The (100) face of KFeAs (No. 129) (3.8 Å film) was studied in GGA-PBEsol, where its mean NN distance equals 2.573 angstrom, its distance between the top and bottom atomic planes of the slab equals 3.194 angstrom and its minimum nearest-neighbour distance equals 2.307 angstrom.